DFT results

Task: estimate the DD-PBE0 result for a substitutional nitrogen impurity (N_O) in an amorphous oxide of In and Zn in the atomic ratio 1:2 (site-averaged) (remark: a learned potential made the glass; not checked against measurements, and a related check on crystals missed; a single hole may be bound too weakly).
Answer: effective correlation energy U -0.22 eV

Task: estimate the r²SCAN result for an intact O<sub>2</sub> molecule in the interstitial space of amorphous In–Ga–Zn oxide (In/Ga/Zn = 10/1/1) (at a site beside a void where it rests at charge 0 as a triplet O2 molecule, with O bonded to In at 2.61 Å, and O bonded to Zn at 2.40 Å) (remark: a learned potential made the glass; not checked against measurements, and a related check on crystals missed; one site in one model; in a larger cell the conduction band may take its electrons).
Answer: effective correlation energy U 0.20 eV

Q: What does r²SCAN give for interstitial H near the interface of SiO<sub>2</sub> on Si<sub>0.75</sub>Ge<sub>0.25</sub>(001) strained to Si (8.3 Å into Si<sub>0.75</sub>Ge<sub>0.25</sub> from interface 1, bonded to 1 Ge + 1 Si at charge +1 and to 1 Si at charge -1) (remark: one site in one model; the same calculation in HSE06 missed its lab check)?
A: The effective correlation energy U (charge 0) is -0.41 eV.

Task: estimate the HSE result for V_Si near the interface of SiO<sub>2</sub> on the polar faces of 4H-SiC (3.8 Å deep in 4H-SiC from interface 2, SiO<sub>2</sub> on the (000-1) C face, 4-fold C-coordinated site) (remark: one site in one model; the defect moves or rebonds away from this site; this method missed its lab check).
Answer: effective correlation energy U (charge +1) 0.75 eV, effective correlation energy U (charge 0) 0.16 eV and effective correlation energy U (charge -1) 0.30 eV